With r2SCAN+rVV10 with HSE06 band edges, we obtain for cubic MgAl2O4(100) on a cubic ZnAl2O4(100) substrate, lattice match 2 a valence band step from ZnAl2O4 to MgAl2O4 of -0.502 eV and a conduction band step from ZnAl2O4 to MgAl2O4 of 0.729 eV.

Calculations on cubic Dy2O3(110) on a cubic C(100) substrate with r2SCAN+rVV10 with HSE06 band edges (remark: 4f levels left out) yield a valence band step from C to Dy2O3 of -2.24 eV and a conduction band step from C to Dy2O3 of -2.06 eV.

With r2SCAN+rVV10 with HSE06 band edges, we obtain for rhombohedral Sr2NI(10-14) on an orthorhombic BaSi2O5(100) substrate a valence band step from BaSi2O5 to Sr2NI of 3.67 eV and a conduction band step from BaSi2O5 to Sr2NI of -0.216 eV.

When the interface of SnS with CdS is measured, the valence band offset is 1.59 eV (SnS's edge is the higher, film, chemical bath SnS on chemical bath CdS, XPS) and the conduction band offset is 0.49 eV (SnS's edge is the higher, film, chemical bath SnS; from valence offset and gaps, XPS). With r2SCAN+rVV10 with HSE06 band edges, we obtain for orthorhombic SnS(100) on a hexagonal CdS(10-10) substrate a valence band step from CdS to SnS of 1.08 eV and a conduction band step from CdS to SnS of 0.113 eV.

With r2SCAN+rVV10 with HSE06 band edges, we obtain for rock-salt LiF(100) on an orthorhombic Bi2TeO6(110) substrate, lattice match 2 a valence band step from Bi2TeO6 to LiF of -2.24 eV and a conduction band step from Bi2TeO6 to LiF of 6.65 eV.

With r2SCAN+rVV10 with HSE06 band edges, we obtain for cubic BaF2(111) on a rhombohedral ScCl3(0001) substrate a valence band step from ScCl3 to BaF2 of -0.293 eV and a conduction band step from ScCl3 to BaF2 of 3.39 eV.

With r2SCAN+rVV10 with HSE06 band edges, we obtain for cubic SrCl2(111) on an orthorhombic YCuS2(100) substrate a valence band step from YCuS2 to SrCl2 of -2.35 eV and a conduction band step from YCuS2 to SrCl2 of 1.64 eV.

With r2SCAN+rVV10 with HSE06 band edges, we obtain for hexagonal ZnO(11-20) on an orthorhombic CaTiO3(010) substrate a valence band step from CaTiO3 to ZnO of 0.469 eV and a conduction band step from CaTiO3 to ZnO of -0.936 eV.

With r2SCAN+rVV10 with HSE06 band edges, we obtain for cubic SrO(100) on an orthorhombic GeAsSe(001) substrate a valence band step from GeAsSe to SrO of 0.933 eV and a conduction band step from GeAsSe to SrO of 3.43 eV.

With r2SCAN+rVV10 with HSE06 band edges, we obtain for hexagonal AlN(11-20) on a tetragonal ZnGa2S4(100) substrate a valence band step from ZnGa2S4 to AlN of 1.36 eV and a conduction band step from ZnGa2S4 to AlN of 3.43 eV.

With r2SCAN+rVV10 with HSE06 band edges, we obtain for P-3m1 ZrS2(0001) on Fm-3m ZrO2(111), fit 2 a valence band step from ZrO2 to ZrS2 of 1.23 eV and a conduction band step from ZrO2 to ZrS2 of -2.09 eV.

Calculations on Fm-3m SnF3(100) on P213 FeSi(100) with r2SCAN+rVV10 with HSE06 band edges yield a valence band step from FeSi to SnF3 of -1.78 eV and a conduction band step from FeSi to SnF3 of 0.737 eV.

Calculations on orthorhombic PbZrO3(001) on a cubic GaSb(100) substrate with r2SCAN+rVV10 with HSE06 band edges yield a valence band step from GaSb to PbZrO3 of -2.52 eV and a conduction band step from GaSb to PbZrO3 of 0.395 eV.

With r2SCAN+rVV10 with HSE06 band edges, we obtain for Fm-3m BaF2(110) on Pnma ScAlO3(001) a valence band step from ScAlO3 to BaF2 of -3.42 eV and a conduction band step from ScAlO3 to BaF2 of -1.12 eV.

Calculations on Fm-3m Na2Se(111) on R-3m KPrS2(0001) with r2SCAN+rVV10 with HSE06 band edges (remark: 4f levels left out) yield a valence band step from KPrS2 to Na2Se of 0.678 eV and a conduction band step from KPrS2 to Na2Se of 0.550 eV.

Calculations on cubic SrS(100) on a palmierite-type Ba3V2O8(0001) substrate with r2SCAN+rVV10 with HSE06 band edges yield a valence band step from Ba3V2O8 to SrS of 2.17 eV and a conduction band step from Ba3V2O8 to SrS of 0.239 eV.

With r2SCAN+rVV10 with HSE06 band edges, we obtain for cubic SrF2(111) on a trigonal La2O3(0001) substrate, lattice match 3 a valence band step from La2O3 to SrF2 of -3.60 eV and a conduction band step from La2O3 to SrF2 of 0.193 eV.

Calculations on monoclinic Ga2O3(100) on a cubic CdS(100) substrate with r2SCAN+rVV10 with HSE06 band edges yield a valence band step from CdS to Ga2O3 of -1.91 eV and a conduction band step from CdS to Ga2O3 of 0.148 eV.

Calculations on SiO2(001) [P4_12_12] on a tetragonal SnO2(100) substrate with r2SCAN+rVV10 with HSE06 band edges yield a valence band step from SnO2 to SiO2 of 0.0324 eV and a conduction band step from SnO2 to SiO2 of 4.74 eV.

With r2SCAN+rVV10 with HSE06 band edges, we obtain for orthorhombic Rh2O3(100) on a rhombohedral Ga2O3(01-12) substrate a valence band step from Ga2O3 to Rh2O3 of 1.64 eV and a conduction band step from Ga2O3 to Rh2O3 of -0.433 eV.

Calculations on rock-salt KI(110) on a hexagonal K3As(0001) substrate, lattice match 2 with r2SCAN+rVV10 with HSE06 band edges yield a valence band step from K3As to KI of -3.28 eV and a conduction band step from K3As to KI of 0.706 eV.

Calculations on rock-salt CdO(100) on a monoclinic MgWO4(11-1) substrate, lattice match 2 with r2SCAN+rVV10 with HSE06 band edges yield a valence band step from MgWO4 to CdO of 1.18 eV and a conduction band step from MgWO4 to CdO of -2.76 eV.

Calculations on rock-salt MgO(100) on a cubic MgSe2(100) substrate with r2SCAN+rVV10 with HSE06 band edges yield a valence band step from MgSe2 to MgO of -0.445 eV and a conduction band step from MgSe2 to MgO of 3.58 eV.

Calculations on hexagonal CdS(10-10) on a tetragonal ScVO4(100) substrate with r2SCAN+rVV10 with HSE06 band edges yield a valence band step from ScVO4 to CdS of 2.45 eV and a conduction band step from ScVO4 to CdS of 0.506 eV.